1. orthorhombic CsCuS<sub>4</sub> (#19), Br substitutional on S, Wyckoff 4a (0.18, 0.9, 0.1), at the chemical potential limit that most favors the defect: r²SCAN+rVV10 with HSE06 band edges defect formation energy at the valence band maximum (q = +1) 0.60 eV, defect formation energy at the valence band maximum (q = 0) 1.21 eV, defect formation energy at the valence band maximum (q = -1) 2.56 eV
2. monoclinic GeS<sub>3</sub>Sn (#14), (1 1 0) slab, outermost layer Sn, subsurface S: r²SCAN+rVV10 tensile surface stress τ averaged over in-plane directions 0.1 N/m
3. La3Pd4Si4 (Immm), (100) surface, ending in La3Pd4Si4 over La3Pd4Si4: r2SCAN meta-GGA outward shift δz of outer Si atoms with respect to mid-slab -0.02 Å, outward shift δz of outer La atoms with respect to mid-slab -0.16 Å
4. orthorhombic Be<sub>2</sub>S<sub>3</sub>Zn (#43), Zn on the S site, Wyckoff site 16b, x = 0.02, y = 0.08, z = 0.62: r²SCAN with HSE06 band edges ZPL (e⁻ capture at q = +2) 2.13 eV, relaxation energy E<sub>rel</sub> (electron capture, initial charge +2) 0.69 eV, average phonon energy for electron capture in charge state +2 37 meV, lower bound on the Huang–Rhys factor S for electron capture in charge state +2 18.5, classical NMP barrier (e⁻ capture, initial charge state +2) 0.75 eV, emission peak energy for radiative electron capture in charge state +2 1.44 eV